First-principles data

RaNb2O6 [P21/c], (100) surface; r2SCAN; E$_{surf}$ 0.79 J/m^2
NiGe2 [Cmce], (210) surface, no spin; RPBE; E$_{surf}$ 0.64 J/m^2
Ti$_3$Si [#86], (310) face; r2SCAN; E$_{surf}$ 2.12 J/m^2
MgCdZn2Te4 [I-4], (103) surface; r2SCAN+rVV10; E$_{surf}$ 0.57 J/m^2
Heusler CuAuZn$_2$ [#225], (111) face; PBEsol; E$_{surf}$ 1.26 J/m^2
Hf3AuN [Cmcm], (001) surface; r2SCAN; E$_{surf}$ 2.21 J/m^2
Rb$_2$AgIn$_7$ [#115], (102) face; r2SCAN; E$_{surf}$ 0.46 J/m^2
Pd2SnTe [P-6m2], (0001) surface; r2SCAN+rVV10; E$_{surf}$ 1.00 J/m^2
AgCuHgSnTe4 [I-4], (112) surface; r2SCAN+rVV10; E$_{surf}$ 0.44 J/m^2
LiBaSb [#62], (100) face; r2SCAN; E$_{surf}$ 0.59 J/m^2
MnFeB [#69], (131) face; r2SCAN; E$_{surf}$ 2.33 J/m^2
NbNi [#166], (0001) face; r2SCAN; E$_{surf}$ 2.30 J/m^2